Computed values

At the r2SCAN+U+rVV10 level, triclinic In$_{2}$Cr$_{3}$F$_{8}$ in P$\bar{1}$ shows a vibrational free energy at 50 K of 43 meV/atom, a vibrational free energy at 100 K of 39 meV/atom, a vibrational free energy at 200 K of 21 meV/atom, a vibrational free energy at 298 K of -6 meV/atom, a vibrational free energy at 600 K of -129 meV/atom and a vibrational free energy at 1000 K of -349 meV/atom.
According to r2SCAN, monoclinic ZnTiNb$_{2}$O$_{8}$ in P2 has a vibrational free energy at 50 K of 69 meV/atom, a vibrational free energy at 100 K of 67 meV/atom, a vibrational free energy at 200 K of 59 meV/atom, a vibrational free energy at 298 K of 44 meV/atom, a vibrational free energy at 600 K of -39 meV/atom and a vibrational free energy at 1000 K of -205 meV/atom.
According to r2SCAN+rVV10, orthorhombic Cu$_{3}$TaTe$_{2}$Se$_{2}$ in Cmm2 has a vibrational free energy at 50 K of 26 meV/atom, a vibrational free energy at 100 K of 20 meV/atom, a vibrational free energy at 200 K of -3 meV/atom, a vibrational free energy at 298 K of -37 meV/atom, a vibrational free energy at 600 K of -185 meV/atom and a vibrational free energy at 1000 K of -442 meV/atom.
At the r2SCAN+rVV10 level, CdI2-type MgI$_{2}$ in P$\bar{3}$m1 shows a vibrational free energy at 50 K of 20 meV/atom, a vibrational free energy at 100 K of 13 meV/atom, a vibrational free energy at 200 K of -15 meV/atom, a vibrational free energy at 298 K of -55 meV/atom, a vibrational free energy at 600 K of -221 meV/atom and a vibrational free energy at 1000 K of -501 meV/atom.
At the r2SCAN level, BaCu(CO3)F2 in P63/m shows a vibrational free energy at 50 K of 78 meV/atom, a vibrational free energy at 100 K of 76 meV/atom, a vibrational free energy at 200 K of 63 meV/atom, a vibrational free energy at 298 K of 44 meV/atom, a vibrational free energy at 600 K of -52 meV/atom and a vibrational free energy at 1000 K of -231 meV/atom.
At the r2SCAN level, monoclinic Cu$_{2}$C$_{2}$N$_{3}$H$_{2}$Br$_{2}$ in C2/c shows a vibrational free energy at 50 K of 132 meV/atom, a vibrational free energy at 100 K of 129 meV/atom, a vibrational free energy at 200 K of 115 meV/atom, a vibrational free energy at 298 K of 96 meV/atom, a vibrational free energy at 600 K of 8 meV/atom and a vibrational free energy at 1000 K of -155 meV/atom.
At the r2SCAN level, monoclinic Hf(SeO$_{3}$)$_{2}$ in P2$_{1}$/c shows a vibrational free energy at 50 K of 67 meV/atom, a vibrational free energy at 100 K of 64 meV/atom, a vibrational free energy at 200 K of 51 meV/atom, a vibrational free energy at 298 K of 31 meV/atom, a vibrational free energy at 600 K of -68 meV/atom and a vibrational free energy at 1000 K of -253 meV/atom.
According to r2SCAN, monoclinic RuAsTe in P2$_{1}$/c has a vibrational free energy at 50 K of 34 meV/atom, a vibrational free energy at 100 K of 31 meV/atom, a vibrational free energy at 200 K of 15 meV/atom, a vibrational free energy at 298 K of -11 meV/atom, a vibrational free energy at 600 K of -135 meV/atom and a vibrational free energy at 1000 K of -358 meV/atom.